Computed values

formula; case; theory; remark; result
a-Ta2O5 with a surface OH coverage of 4.7 per nm²; reaction O-H* + Ru(cymene)(chd) → O-Ru(cymene)(chd·H)* (Ru(cymene)(chd) = (1,3-cyclohexadiene)(p-cymene)ruthenium), slab cell with a surface area of 1.27 nm²; r2SCAN+rVV10; "one patch of a glass that a learned potential made; other bonds change too; the slab has a lower form"; "length of the new H-C bond in the product 1.09 angstrom; length of the new Ru-O bond in the product 2.08 angstrom"
4H-SiC(0001), with one OH on each top Si atom; reaction O-H* + Ru(PhEt)(Et-chd) → O-Ru(Et-chd)(PhEt·H)* (Ru(PhEt)(Et-chd) = (1-ethyl-1,4-cyclohexadiene)(ethylbenzene)ruthenium), 0.98 nm² cell; r2SCAN+rVV10; on the hexagonally stacked one of this polytype's two terraces; "length of the new H-C bond in the product 1.09 angstrom; length of the new Ru-O bond in the product 2.25 angstrom"
α-cristobalite SiO2(101) with 4.9 Si-H per nm²; reaction Si-H* + Mo(PhEt)2 → Si-Mo(PhEt)(PhEt·H)* (Mo(PhEt)2 = bis(ethylbenzene)molybdenum), 1.63 nm² cell; r2SCAN+rVV10; the path runs on past a lower product; "length of the new H-C bond in the product 1.18 angstrom; length of the new Mo-Si bond in the product 2.64 angstrom"
disordered RuO2 layer on Ru(0001), with 3.8 OH per nm² (a model of ruthenium's native oxide); reaction O-H* + hexyne → O-(hexyne·H)* (hexyne = 3-hexyne), 1.57 nm² cell; r2SCAN+rVV10; "a structure isn't fully relaxed; one patch of a glass that a learned potential made; other bonds change too"; "length of the new H-C bond in the product 1.09 angstrom; length of the new C-O bond in the product 1.34 angstrom"